| Formula | Symmetry | Functional | Convex hull distance ΔE_hull [meV/atom] | Cohesive energy per atom [eV per atom] | Theoretical density [g/cm³] |
|---|---|---|---|---|---|
| triclinic C16H48Si8 | P-1, no. 2 | r2SCAN+rVV10 | 57 | 4.00 | 1.10 |